First-principles data

MgSc₂InN (P4/mmm) was studied in MS-PBEl, where its DOS within ~0.4 eV of E_F equals 0.211 states/eV per atom.
Within mBEEF, a neutral vacant Ru site in Mo₂RuAl₅ (P4/mmm) (32-site supercell, all Δμ = 0 relative to the elemental phases) (remark: doubtful: it includes the strain energy of another functional's geometry) is found to have an E_form of 0.7 eV.
Within optPBE-vdW, Ca-site Na in CaMg₃O₄ (Cmmm) (1-in-6 replacement) is found to have a theoretical widest gap in the density of states around E_F of 4.430 eV and a theoretical E_gap (HOMO-LUMO) of 0.000 eV.
Within PBEsol, a thin film exposing the (001) face of Cu₃Sn (around 10 angstroms thick, outermost tin swapped out for aluminum) (remark: doubtful) is found to have a DOS within ~0.2 eV of E_F of 0.351 states/eV per atom.
A neutral Ba vacancy in BaPd2Ga (Pmmn) (32-atom cell) was studied in HSE06, where its DOS within ~0.4 eV of E_F equals 0.341 states/eV per atom.
AgCu₆ (Immm) was studied in PET-OMat-S (machine-learned potential), where its isotropic shear modulus μ (Hill approximation) equals 38.23 GPa, its E_VRH equals 104.5 GPa, its ν_VRH equals 0.366, its aggregate compressional wave velocity V_P equals 4.453 km/s, its transverse sound velocity v_t of the polycrystalline aggregate equals 2.045 km/s and its Debye temperature from elastic constants equals 294.1 K.
The (112̄0) surface plane of ordered In₀.₂Ga₀.₈P (R3m) (slab thickness = 7.8 Å) was studied in HISS, where its valence band maximum below the vacuum level equals 6.1 eV.
Within r²SCAN+rVV10, TiMn₂O₆ (P3̄1m) (remark: not the ground state) is found to have a largest single-site spin moment (m_max) of 2.578 μ_B.
Within AM05, the (010) surface plane of Ba₂AuCu (Amm2) (slab thickness = 11.3 Å) (remark: doubtful: it includes the strain energy of another functional's geometry) is found to have a specific surface energy of 0.8 J/m2.
As-site Sb in ordered InP₀.₅As₀.₅ (P4/mmm) (1-in-8 replacement) was studied in HSEsol, where its DOS within ~0.4 eV of E_F equals 0.440 states/eV per atom.
A neutral interstitial Ar atom in Cs₂SrCdAs₂ (P4̄m2) (48-site supercell, all Δμ = 0 relative to the elemental phases) was studied in r²SCAN, where its E_form equals 1.0 eV.
Within r²SCAN, La₃Al₅SnO₁₄ (P321) is found to have a directional harmonic mean hole mass ⟨1/m_h*⟩⁻¹ of 2.900 mₑ.
Within r²SCAN+SOC, As substituting for O in a sheet of OsTlOCl4 (1 in 4) is found to have a vacuum work function of 6.6 eV.
The (100) surface of TaNbC2 (P4/nmm) (9.4 Å film) was studied in HSE06, where its vacuum work function equals 3.9 eV.
Neutral interstitial Mg in MgNi₂AsO₆ (R3) (40-site supercell, all Δμ = 0 relative to the elemental phases) was studied in LDA (remark: doubtful: it includes the strain energy of another functional's geometry), where its E_form equals -2.6 eV.
F-site O (5-fold site) in FrRbMnF₅ (Pmmm) (1-in-20 replacement) was studied in r²SCAN, where its cell spin magnetic moment equals 1 μ_B and its largest single-site spin moment (m_max) equals 3.415 μ_B.
Within HISS, MgLu₂TiO₆ (R3̄) is found to have a theoretical E_g of 5.9 eV.
Within HSE06, Y6Au4AlGa (I4/mmm) is found to have a V/N of 23 Å3/atom.
CaAu₂AgAl₂ (P3̄m1) was studied in MACE-MPA-0 (machine-learned potential), where its V/N equals 20 Å3/atom.
A thin film exposing the (101̄0) face of Hf₂AlB₆ (approximately 9 Å in thickness, {11-20}-oriented in the parent hexagonal frame, zirconium in place of the outermost hafnium) was studied in r²SCAN, where its vacuum work function equals 4.0 eV.
Within PBEsol, Co-site In in Co₂ZrSi₂ (I4/mmm) (1-in-10 replacement) is found to have a substitution energy E_sub of 3.4 eV.
The (100) surface of Ir8Cu (I4/mmm) (8.1 Å film) was studied in HISS, where its DOS within ~0.2 eV of E_F equals 0.745 states/eV per atom.
BeNa₂SiSe₄ (I4̄) was studied in HSE06, where its enthalpy of formation equals -0.9 eV per atom.
Within PBEsol, the (001) surface plane of ordered Sn₀.₂₅Ge₀.₇₅ (Cmcm) (slab thickness 8.3 Å, H-passivated) is found to have a surface energy γ relative to the bulk crystal and gas-phase H₂ of 0.353 J/m2.